{"formula": "Nb2Rh2TlSb", "sg": "I-42d, no. 122", "xc": "MS0", "harmonic mean of the directional hole effective masses [m_0]": 0.317}